{"compound": "orthorhombic InAlPAs", "space_group": "#25", "system": "Hg at the Al position, 1 in every 8 substituted", "method": "optB88-vdW", "remark": "doubtful: it includes the strain energy of another functional's geometry", "substitution energy [eV]": 1.69}
{"compound": "Mo3Se5S", "system": "sheet", "method": "WC", "remark": "doubtful", "ionization energy [eV]": 5.60}
{"compound": "O'3-NaNiO2", "space_group": "C2/m", "system": "(100) surface, 10.0 Å film", "method": "PBEsol", "work function [eV]": 5.18}
{"compound": "monoclinic CoFe (010) surface", "space_group": "#11", "system": "8.0 Å thick film", "method": "PBE", "magnetic moment [μB per atom]": 2.28}
{"compound": "monoclinic GeSi₂", "space_group": "#8", "system": "As at the Ge position (site 3 of 4), 1 in every 12 substituted", "method": "PBE", "lattice constant a [Å]": 10.90, "lattice constant b [Å]": 3.959, "lattice constant c [Å]": 12.95, "mean distance from the doped site to its 4 nearest neighbours [Å]": 2.484, "change in volume per atom [%]": 0.139}
{"compound": "tetragonal AgAl (001) surface", "space_group": "#141", "system": "12.5 Å thick film", "method": "RPBE", "remark": "doubtful: it includes the strain energy of another functional's geometry", "surface energy [J/m²]": 0.81}
{"compound": "monoclinic InGa₄Sb₅", "space_group": "#8", "system": "Al at the Ga position (site 2 of 4), 1 in every 12 substituted", "method": "PBE0", "computed widest gap near the Fermi level [eV]": 1.398, "computed gap between filled and empty levels [eV]": 1.398}
{"compound": "orthorhombic Pd₂Pt₄Ge₃", "space_group": "#38", "method": "PET-OMat-S (machine-learned potential)", "remark": "without LO-TO splitting", "highest zone-center phonon [cm⁻¹]": 239}